At the r2SCAN level, rhombohedral C4Hf2TaV(11-20) surface (R-3m, rhombohedral) (6.3 Å thick film) shows a mean distance to the nearest neighbour of 2.046 Å, a distance between the film's outermost nuclei of 4.764 Å and a shortest distance between two atoms of 1.906 Å.